Formula & Symmetry & Case & Method & Remark & Result \\
\hline
LaFeB & P4/nmm & - & DFT-r2SCAN & - & net magnetic moment μ 0.00 μB/atom \\
Pb2Sb2O7 & Ima2 & - & DFT-r2SCAN & - & theoretical energy band gap 2.42 eV \\
cubic Pb₂Cs₂Te₃ & I2₁3, No. 199 & - & r2SCAN+rVV10 & - & cell volume per atom 53.8 Å³/atom \\
orthorhombic Ta₂Bi₂CaO₉ & Cmc2₁, No. 36 & - & DFT-HSE06 & - & theoretical minimum direct band gap 4.30 eV \\
TiZn2Ga & P4/mmm & - & DFT-r2SCAN & - & modulus of rigidity 78 GPa; E 192 GPa \\
monoclinic Al₂CaO₄ & P2₁/m, No. 11 & Si replacing Al (Si(Al)) & the study of a defect (r2SCAN, against HSE06's band edges) & - & defect formation energy E_f (EF at midgap, most favorable chemical potentials) 0.71 eV \\
tetragonal ErRa₂O₃Cl(001) surface & P4/nmm, No. 129 & - & DFT-r2SCAN & 4f levels left out & semilocal IP 5.67 eV; semilocal EA 1.61 eV \\
MnAg20Au15 & Pmm2 & - & DFT-r2SCAN & - & E_form -0.07 eV per atom \\
rhombohedral TlAuLi₆ & R3̄m, No. 166 & - & r2SCAN+rVV10 & - & elongation of the equilibrium morphology 1.13; flatness of the Wulff polyhedron 1; percentage area of the main crystallographic form in the equilibrium habit 42 %; area-averaged γ of the equilibrium crystal shape (ECS) 0.684 J m-2; E_form (5 nm NP) -0.203 eV per atom; sphericity of the equilibrium crystal shape 0.95 \\
MnP-type MoAs & Pnma & - & DFT-PBEsol & - & E_form -0.29 eV per atom \\
rhombohedral Zr₃C₂ & R3̄m, No. 166 & - & DFT-PBEsol & - & net magnetic moment μ 0.00 μB/atom \\
YAl & Cmcm & - & revTPSS & - & theoretical energy band gap 0.00 eV \\
AgCdInS3 & Cm & - & DFT-r2SCAN & - & theoretical minimum direct band gap 0.59 eV \\
2H-NbSe₂ & P6₃/mmc, No. 194 & scheme: MBD-FI, parts: layers & HSE06+MBD-FI (on r2SCAN+rVV10's structures) & - & exfoliation energy at the HSE06+MBD-FI level 21.61 meV/Å² \\
ZnSnC8O8N12H20Cl4 & P-1 & - & an optimally tuned hybrid (PBE-based) & - & tuned fraction of short-range exact exchange 40.1 %; spread of the Wannier function used for tuning 7.98 Å² \\
Mn5Al8 & I-43m & - & r2SCAN, from the Fermi surface & - & average unscreened plasma frequency 1.32 eV \\
hexagonal Al₃LuC₃ & P6₃/mmc, No. 194 & - & DFT-HSE06 & - & E_form -0.41 eV per atom \\
CaSb10O10S6 & C2/c & - & DFT-HSE06 & - & theoretical energy band gap 2.54 eV \\
hexagonal La₂O₃ & - & F interstitial defect (Fᵢ) & r2SCAN, against HSE06's band edges & - & donor ionisation energy (EC − ED) 3.97 eV; acceptor transition level relative to the valence band maximum 1.32 eV; depth of the defect's deepest level from the nearer band edge 1.32 eV \\
orthorhombic Zn₅Rb₂As₄(001) surface & Cmcm, No. 63 & - & DFT-r2SCAN & - & E_surf 0.42 J m-2 \\
trigonal Nd₃P₂Te & P3̄m1, No. 164 & - & DFT-r2SCAN & - & cell volume per atom 27.8 Å³/atom \\
TaVO4 & I41md & - & DFT-r2SCAN & - & modulus of rigidity 108 GPa; E 280 GPa \\
orthorhombic Ti₂Ge₃ & Cmce, No. 64 & - & DFT-r2SCAN & - & E_form -0.41 eV per atom \\
B11 AuTi & P4/nmm, No. 129 & - & DFT-r2SCAN & - & net magnetic moment μ 0.00 μB/atom \\